Relaxed structures from a DFT study of the reaction O-Fe(iPr-amd)* + H2 → O-FeH* + HiPr-amd (co-reactant's ligand exchange; following O-H* + Fe(iPr-amd)2 → O-Fe(iPr-amd)* + HiPr-amd; the grafted Fe is bonded to one O and one OH of the surface; iPr-amd = N,N'-diisopropylacetamidinato) on α-cristobalite SiO2(101) with 4.9 single silanols per nm²

They can include metastable forms and reference structures, such as a clean host or a free molecule. Learned potentials proposed many of the starting structures, and made any amorphous part.

A slab (C8FeH32N2O64Si32, net moment 4 μB), relaxed in r2SCAN+rVV10 with the first 40 atoms held:
139
Lattice="12.8567 0 0 -2.0524 12.6918 0 0 0 27.5" pbc="T T F"
H 7.08 2.814 6
H 3.353 5.987 6
H -0.375 9.16 6
H 8.755 12.333 6
H 1.73 0.184 6.474
H 10.859 3.357 6.474
H 7.132 6.53 6.474
H 3.405 9.703 6.474
O 5.86 1.102 7.332
O 2.133 4.275 7.332
O 11.262 7.448 7.332
O 7.535 10.621 7.332
Si 6.589 2.542 7.355
Si 2.862 5.715 7.355
Si -0.866 8.888 7.355
Si 8.264 12.061 7.355
Si 2.254 0.294 7.843
O 9.266 0.518 7.774
Si 11.383 3.467 7.843
O 5.539 3.691 7.774
Si 7.656 6.64 7.843
O 1.812 6.864 7.774
Si 3.929 9.813 7.843
O 10.942 10.037 7.774
O 0 2.816 7.898
O 9.129 5.989 7.898
O 5.402 9.162 7.898
O 1.675 12.335 7.898
Si 5.232 0.017 8.345
O 2.383 1.84 8.29
Si 1.505 3.19 8.345
O 11.512 5.013 8.29
Si 10.634 6.363 8.345
O 7.785 8.186 8.29
Si 6.907 9.536 8.345
O 4.058 11.358 8.29
O 7.806 2.577 8.414
O 4.078 5.75 8.414
O 0.351 8.923 8.414
O 9.48 12.096 8.414
Si 9.105 1.719 8.853
O 10.407 2.675 8.865
Si 5.376 4.892 8.859
O 6.681 5.846 8.864
Si 1.651 8.069 8.861
O 2.958 9.017 8.861
Si 10.777 11.237 8.853
O -0.777 12.193 8.863
O 5.271 0.659 9.822
O 1.515 3.83 9.825
O 10.643 6.994 9.829
O 6.949 10.171 9.822
O 10.552 10.665 10.345
O 8.913 1.148 10.355
O 5.179 4.339 10.369
O 1.463 7.54 10.378
Si 4.549 0.392 11.237
O 0.024 2.192 11.244
O 5.471 8.494 11.218
Si 6.253 9.912 11.242
O 1.712 11.676 11.169
Si 0.834 3.597 11.264
O 9.162 5.348 11.253
Si 9.959 6.761 11.266
O 3.552 1.622 11.548
O 5.222 11.124 11.534
O -0.162 4.824 11.595
O 8.946 7.977 11.592
Si 9.366 1.36 11.896
Si 5.612 4.531 11.921
Si 1.895 7.778 11.926
Si 11.039 10.878 11.877
O -0.353 10.262 12.093
O 10.834 0.767 12.175
O 7.092 3.948 12.184
O 3.368 7.171 12.195
O -1.706 12.448 12.243
O 9.45 2.923 12.284
O 5.702 6.094 12.327
O 2.001 9.331 12.341
O 5.711 0.4 12.383
Si 12.389 1.139 12.384
O 1.993 3.593 12.392
Si 8.643 4.315 12.399
O 11.11 6.779 12.402
Si 4.924 7.505 12.393
O 7.387 9.956 12.394
Si 1.17 10.733 12.403
Si 3.303 2.701 12.731
Si -0.407 5.938 12.748
Si 8.718 9.098 12.742
Si 4.993 12.24 12.673
O 8.304 0.544 12.821
O 4.567 3.71 12.846
O 0.841 6.958 12.846
O 9.98 10.1 12.832
O -0.214 1.814 13.846
O 5.208 8.261 13.82
O 1.375 11.547 13.754
O 8.893 5.001 13.857
H 3.168 0.953 14.117
O 2.949 1.902 14.103
H 6.12 8.194 14.142
H 4.99 10.507 14.133
O 4.677 11.425 14.083
H 0.699 1.767 14.166
H 9.807 4.97 14.175
O -0.747 5.199 14.162
O 8.358 8.37 14.155
H -0.364 4.328 14.312
H 8.741 7.502 14.32
Fe 2.753 11.602 15.05
H 6.154 1.901 15.283
H 1.832 8.361 15.252
H 3.453 8.089 15.897
H 4.671 2.324 16.142
C 2.394 8.111 16.156
C 5.74 2.15 16.266
H 7.946 0.521 16.45
H 2.089 7.114 16.48
H 6.213 3.073 16.604
H 0.03 9.392 16.728
N 2.498 10.453 16.738
N 3.289 12.513 16.747
C 6 1.012 17.244
C 2.111 9.15 17.235
C 7.503 0.785 17.414
C 3.019 11.421 17.473
C 0.627 9.144 17.609
H 7.997 1.687 17.784
H 0.317 8.162 17.974
H 2.699 8.89 18.128
H 5.656 12.664 18.113
H 5.576 1.3 18.217
H 0.41 9.886 18.38
C 3.299 11.292 18.943
H 4.172 10.656 19.103
H 3.497 12.26 19.398
H 2.457 10.825 19.454

A slab (FeH16O64Si32, net moment 4 μB), relaxed in r2SCAN+rVV10 with the first 40 atoms held:
113
Lattice="12.8567 0 0 -2.0524 12.6918 0 0 0 27.5" pbc="T T F"
H 7.08 2.814 6
H 3.353 5.987 6
H -0.375 9.16 6
H 8.755 12.333 6
H 1.73 0.184 6.474
H 10.859 3.357 6.474
H 7.132 6.53 6.474
H 3.405 9.703 6.474
O 5.86 1.102 7.332
O 2.133 4.275 7.332
O 11.262 7.448 7.332
O 7.535 10.621 7.332
Si 6.589 2.542 7.355
Si 2.862 5.715 7.355
Si -0.866 8.888 7.355
Si 8.264 12.061 7.355
Si 2.254 0.294 7.843
O 9.266 0.518 7.774
Si 11.383 3.467 7.843
O 5.539 3.691 7.774
Si 7.656 6.64 7.843
O 1.812 6.864 7.774
Si 3.929 9.813 7.843
O 10.942 10.037 7.774
O 0 2.816 7.898
O 9.129 5.989 7.898
O 5.402 9.162 7.898
O 1.675 12.335 7.898
Si 5.232 0.017 8.345
O 2.383 1.84 8.29
Si 1.505 3.19 8.345
O 11.512 5.013 8.29
Si 10.634 6.363 8.345
O 7.785 8.186 8.29
Si 6.907 9.536 8.345
O 4.058 11.358 8.29
O 7.806 2.577 8.414
O 4.078 5.75 8.414
O 0.351 8.923 8.414
O 9.48 12.096 8.414
Si 9.105 1.72 8.847
O 10.409 2.673 8.865
Si 5.38 4.895 8.852
O 6.682 5.848 8.864
Si 1.65 8.067 8.858
O 2.956 9.017 8.861
Si 10.776 11.235 8.853
O -0.779 12.195 8.864
O 5.294 0.628 9.842
O 1.504 3.791 9.847
O 10.656 7.01 9.82
O 6.928 10.187 9.818
O 8.899 1.143 10.339
O 10.546 10.652 10.338
O 5.198 4.334 10.357
O 1.457 7.511 10.362
O 9.221 5.329 11.227
O 5.467 8.515 11.217
O 1.686 11.681 11.183
Si 4.559 0.371 11.252
O 0.025 2.183 11.336
Si 0.845 3.58 11.3
Si 9.98 6.76 11.257
Si 6.247 9.934 11.251
O 3.6 1.642 11.546
O -0.134 4.815 11.637
O 8.941 7.949 11.591
O 5.219 11.141 11.573
Si 9.354 1.348 11.875
Si 5.677 4.553 11.889
Si 1.924 7.758 11.899
Si 11.044 10.831 11.87
O 10.806 0.687 12.129
O 7.148 3.947 12.14
O 3.392 7.126 12.138
O -0.347 10.212 12.059
O 9.512 2.909 12.257
O 5.763 6.114 12.283
O 2.036 9.313 12.283
O -1.72 12.401 12.257
Si 12.351 1.075 12.388
O 2.016 3.56 12.424
Si 8.701 4.301 12.374
O 11.135 6.791 12.388
Si 4.937 7.5 12.374
O 7.403 9.954 12.379
Si 1.172 10.69 12.4
O 5.657 0.336 12.474
Si 3.379 2.741 12.708
Si 8.712 9.074 12.739
O 8.261 0.609 12.808
O 4.631 3.743 12.825
Si -0.386 5.962 12.759
O 0.879 6.956 12.845
O 9.992 10.056 12.83
Si 5.008 12.222 12.758
O 8.94 4.985 13.832
O 5.154 8.22 13.82
O 1.347 11.436 13.781
O -0.249 1.742 13.865
O 3.221 1.936 14.133
H 9.848 4.959 14.166
O -0.754 5.273 14.19
H 6.056 8.203 14.171
O 8.343 8.356 14.152
H 4.791 10.536 14.227
O 4.855 11.499 14.197
H 8.725 7.491 14.333
H 2.316 1.826 14.448
H -0.197 4.555 14.502
H 12.244 1.264 14.616
Fe 4.424 0.04 14.656
H 4.962 0.526 16.092

A slab (FeH16O64Si32, net moment 4 μB), relaxed in r2SCAN+rVV10 with the first 40 atoms held:
113
Lattice="12.8567 0 0 -2.0524 12.6918 0 0 0 27.5" pbc="T T F"
H 7.08 2.814 6
H 3.353 5.987 6
H -0.375 9.16 6
H 8.755 12.333 6
H 1.73 0.184 6.474
H 10.859 3.357 6.474
H 7.132 6.53 6.474
H 3.405 9.703 6.474
O 5.86 1.102 7.332
O 2.133 4.275 7.332
O 11.262 7.448 7.332
O 7.535 10.621 7.332
Si 6.589 2.542 7.355
Si 2.862 5.715 7.355
Si -0.866 8.888 7.355
Si 8.264 12.061 7.355
Si 2.254 0.294 7.843
O 9.266 0.518 7.774
Si 11.383 3.467 7.843
O 5.539 3.691 7.774
Si 7.656 6.64 7.843
O 1.812 6.864 7.774
Si 3.929 9.813 7.843
O 10.942 10.037 7.774
O 0 2.816 7.898
O 9.129 5.989 7.898
O 5.402 9.162 7.898
O 1.675 12.335 7.898
Si 5.232 0.017 8.345
O 2.383 1.84 8.29
Si 1.505 3.19 8.345
O 11.512 5.013 8.29
Si 10.634 6.363 8.345
O 7.785 8.186 8.29
Si 6.907 9.536 8.345
O 4.058 11.358 8.29
O 7.806 2.577 8.414
O 4.078 5.75 8.414
O 0.351 8.923 8.414
O 9.48 12.096 8.414
Si 9.109 1.721 8.849
O 10.408 2.677 8.865
Si 5.378 4.894 8.855
O 6.68 5.848 8.863
Si 1.649 8.063 8.852
O 2.952 9.02 8.862
Si 10.778 11.236 8.855
O -0.776 12.193 8.863
O 5.233 0.639 9.848
O 1.513 3.837 9.818
O 10.653 7.01 9.821
O 6.943 10.182 9.82
O 1.46 7.456 10.336
O 10.565 10.655 10.345
O 8.931 1.146 10.351
O 5.196 4.337 10.361
O 9.193 5.351 11.232
O 5.458 8.512 11.203
Si 6.262 9.912 11.247
Si 4.524 0.411 11.282
O 0.076 2.169 11.251
Si 0.842 3.598 11.26
Si 9.978 6.769 11.259
O 1.67 11.707 11.252
O -0.188 4.798 11.589
O 8.955 7.974 11.589
O 5.237 11.126 11.572
O 3.581 1.655 11.675
Si 9.412 1.374 11.881
Si 5.666 4.558 11.898
Si 1.923 7.7 11.87
Si 11.056 10.851 11.879
O 7.135 3.942 12.15
O 3.399 7.094 12.131
O -0.348 10.204 12.099
O 10.871 0.761 12.162
O 2.04 9.267 12.196
O -1.673 12.42 12.241
O 9.505 2.935 12.261
O 5.789 6.125 12.277
O 5.696 0.361 12.443
Si 12.432 1.117 12.389
O 2.01 3.651 12.371
Si 8.682 4.319 12.38
O 11.132 6.79 12.392
Si 4.937 7.492 12.363
O 7.395 9.944 12.396
Si 1.187 10.633 12.401
Si -0.401 5.924 12.739
Si 8.727 9.086 12.748
Si 5.041 12.26 12.687
O 8.327 0.584 12.804
Si 3.325 2.811 12.798
O 4.613 3.79 12.85
O 0.875 6.912 12.821
O 9.985 10.092 12.833
O 8.923 5.005 13.837
O 5.165 8.235 13.802
O 1.451 11.249 13.84
O -0.181 1.781 13.852
H 0.725 1.743 14.194
O 2.929 2.206 14.241
H 9.829 4.959 14.175
O -0.759 5.212 14.159
H 6.059 8.155 14.165
O 8.369 8.357 14.158
O 4.715 11.551 14.152
H 8.753 7.49 14.327
H 4.933 10.614 14.267
H -0.308 4.391 14.381
Fe 2.741 12.277 14.641
H 3.594 1.712 14.776
H 4.643 0.842 15.655
